Simulation summary

r2SCAN-D4//ωB97X-D3(BJ) predicts that the reaction GaCl(OH)(g) + e⁻ → Ga(OH)(g) + Cl⁻(g) (remark: not checked against measurements) has a thermodynamic energy threshold E_thr at 0 K of -1.21 eV.

RPBE//r2SCAN+rVV10 gives the reaction H2 → H* + H* on bare WC(0001), ending in W (0.88 nm² cell) (remark: r2SCAN+rVV10 missed its lab check on barriers) a ΔE‡ (from the adsorbed state) of 0.21 eV and an E_TS relative to the separated reactants of -0.02 eV.

harmonic transition-state theory on RPBE//rev-vdW-DF2 gives the formation of adsorbed EtCp and SiI3 from adsorbed cyclo[C(CH2CH3)(SiI3)CHCHCHCH] on CsCl-type RuSi(110) terminated by both ruthenium and silicon (remark: a lower path, on which other bonds change too, may exist; only an estimate, as no saddle converged) a base-10 logarithm of the per-site reverse rate constant in s⁻¹ at 300 °C and unit coverages of -6.4 and a common logarithm of the reaction probability per molecule striking the surface from the gas at 300 °C of -18.8.

HISS predicts that near-interface V_O for SiO2 on the polar c-plane faces of 4H-SiC (0.9 Å into the amorphous SiO2 from interface 1, the Si face, (0001), of 4H-SiC against SiO2, total charge 0, reaction: Si-Si + H2O → Si-OH + H-Si) (remark: one path at one site in one model; the bonds that change differ from those named; an end point may not be fully relaxed; more than one step, with one saddle converged; not checked against measurements) has an apparent activation energy relative to the separated neutral site and gas-phase H2O of 1.86 eV.

HSE06 on r2SCAN+rVV10 geometries gives MgO in the rock-salt structure with Sr occupying 8 of the 16 Mg sites in the cell (one SQS supercell, lattice and ions fully relaxed) (remark: not checked against measurements) an energy relative to 0.5 rock-salt MgO + 0.5 rock-salt SrO of 395.5 meV per formula unit.

DFT-r2SCAN gives an O atom (neighbours Zn at 2.02 Å (which has 4 O), In at 2.20 Å (6 O), In at 2.23 Å (5 O), In at 2.31 Å (6 O); 2.59 Å from the defect) at an O vacancy holding one H (charge -1; as H on metal; the missing O was bonded to 2 In and 2 Zn; nearest metals In at 2.0 Å, Zn at 2.0 Å, In at 2.5 Å, Zn at 2.8 Å and Ga at 3.6 Å) in amorphous InGaZnO4 (remark: not checked against measurements; a learned potential made the glass; it may ionize in a larger cell; metals trap two of the electrons, and in HSE06 such forms are almost never as stable as charge +1; without the cell's charged background, about 0.2 eV higher per unit of positive charge; with the core hole its sign may differ) an initial-state O 1s core-level binding energy shift relative to the O average in the defect-free film of 0.12 eV and an O 1s binding energy shift in the initial-state approximation, relative to the same atom without the defect of 0.39 eV.

r2SCAN+rVV10 gives the reaction MoO2Cl2 → MoO2Cl* + Cl* on bare TiN(100) slab (A = 1.16 nm² per cell) (remark: not checked against measurements) an energy of the adsorbed products relative to the separated reactants of -4.26 eV.

r2SCAN-D4//ωB97X-D3(BJ) predicts that gaseous PHF2 (name: difluorophosphine) (remark: not checked against measurements; the ion is at best metastable) has an electron affinity (adiabatic) of 0.21 eV and a VDE (anion) of 2.68 eV.